DFT results

CaCu3Ni4O12 (space group Im-3); r²SCAN+U; site moments (Ni): 1.04 μB; site moments (O): -0.11 μB
hexagonal In3 Mg3 Ni2 Rh1 (space group #189); r2SCAN; formation energy: -0.21 eV per atom
Ti5Ir4In (space group P4/mmm); r2SCAN; shear modulus: 86.8 GPa; Young's modulus: 225 GPa; Poisson ratio: 0.29; density: 11.8 g/cm³; hydrostatic bulk modulus: 181 GPa; universal anisotropy index: 0.28
Rb2IrCl2F4 (space group C2/m); r2SCAN; electron density of states mass: 31 m_e; effective density of conduction states at 300 K: 4.3e+21 per cm³; distance to the next conduction band of its spin: 1.73 eV; hole mass: 7.1 m_e; hole density of states mass: 7.1 m_e; effective density of valence states at 300 K: 4.7e+20 per cm³